Computed values

bare W(110), C atom (bonded to H, 2 C and Mo, and to W of the surface; C-C 1.45 to 1.53 Å, C-Mo 2.32 Å, C-surface W 2.33 Å) of intact adsorbed Mo(C6H6)2, coverage 0.88 per nm²
functional: RPBE ΔSCF on r2SCAN+rVV10 geometries
remark: not checked against measurements; partly dissociated, with a bond stretched by over 18%
core-level C 1s binding-energy shift (relative to C bonded to H, 2 C and Mo in gaseous Mo(C6H6)2, after adding the adsorbate-free surface's work function): -0.90 eV